DFT results

## CaMg2Al20 (P4/nmm, no. 129)
the learned potential PET-MAD, at its own relaxed structure and not DFT's results
MLIP-relaxed volume: 17.32 Å³ per atom
formation energy from a machine learning potential at its own optimized geometries: -0.015 eV per atom
MLIP energy above competing phases (MLIP-relaxed structures): 36 meV/atom